Simulation summary

ordered SrIn0.5Al1.5(20-1) slab (Cm), Sr-terminated, with Al and Al beneath by r2SCAN meta-GGA => work function φ 2.80 eV
α-GaN, Ca_{Ga}-V_{Ga} by r2SCAN meta-GGA (remark: Ca_Ga–v_Ga(-4) may not be converged; Ca_Ga–v_Ga can rearrange into a lower defect) => E_bind (> 0 is attractive) for (Ca_{Ga}-V_{Ga})⁴⁻ formed from Ca_{Ga}¹⁻ + V_{Ga}³⁻ -0.93 eV